Calculated properties

- Cl diffusion along the Σ19 (116)[1-10] symmetric tilt grain boundary in bcc Mo: DFT-r2SCAN (remark: this method missed its lab check) activation energy including any defect formation (along [1-10]) 1.26 eV, activation energy including any defect formation (along [33-1]) 3.27 eV, activation energy in the easiest direction minus the bulk's -1.81 eV, activation energy in the easiest direction minus the bulk's, plus the segregation energy -5.01 eV